Computed values

## gaseous Ir(NMe2)3, name: tris(dimethylamido)iridium
ωB97M-V//ωB97X-D3(BJ) results
multiplicity of the most stable spin state: 1

## gaseous Ir(MeCp)(C2H4)⁺, cation of: (ethylene)(methylcyclopentadienyl)iridium
ωB97M-V//ωB97X-D3(BJ) results
multiplicity of the most stable spin state: 2

## gaseous RuH(CO), name: carbonylhydridoruthenium
ωB97M-V//ωB97X-D3(BJ) results
multiplicity of the most stable spin state: 2

## gaseous MoCl4(NCMe), name: (acetonitrile)tetrachloromolybdenum
ωB97M-V//ωB97X-D3(BJ) results
multiplicity of the most stable spin state: 3

## gaseous W(CO)2(N2)⁺, cation of: dicarbonyl(dinitrogen)tungsten
ωB97M-V//ωB97X-D3(BJ) results
multiplicity of the most stable spin state: 4

## gaseous MoF3
ωB97M-V//PBE0-D3(BJ) results
multiplicity (2S + 1) of the ground state: 4

## gaseous Co(CO)2⁻, anion of: dicarbonylcobalt
ωB97M-V//ωB97X-D3(BJ) results
remark: a ground state's spin is unsure; spin-contaminated
multiplicity of the most stable spin state: 1

## gaseous RuO3⁻, anion of: ruthenium trioxide
ωB97M-V//ωB97X-D3(BJ) results
multiplicity of the most stable spin state: 2

## gaseous OsOCl4, name: tetrachlorooxoosmium
ωB97M-V//ωB97X-D3(BJ) results
multiplicity of the most stable spin state: 1

## gaseous WO(OH)2, name: dihydroxooxotungsten
ωB97M-V//ωB97X-D3(BJ) results
multiplicity of the most stable spin state: 1

## gaseous MgF⁻, anion of: magnesium monofluoride
ωB97M-V//ωB97X-D3(BJ) results
multiplicity of the most stable spin state: 1

## gaseous GaHEt⁻, anion of: ethylhydridogallium
ωB97M-V//ωB97X-D3(BJ) results
multiplicity of the most stable spin state: 1

## gaseous MoCpF, name: (cyclopentadienyl)fluoromolybdenum
ωB97M-V//ωB97X-D3(BJ) results
multiplicity of the most stable spin state: 3

## gaseous V(OEt)4
ωB97M-V//PBE0-D3(BJ) results
multiplicity (2S + 1) of the ground state: 2

## gaseous Ti(OtBu)2⁻, anion of: bis(tert-butoxo)titanium
ωB97M-V//ωB97X-D3(BJ) results
multiplicity of the most stable spin state: 2

## gaseous Cr(guan)3, guan: N,N'-diisopropyl-2-dimethylamidoguanidinato
ωB97M-V//PBE0-D3(BJ) results
multiplicity (2S + 1) of the ground state: 4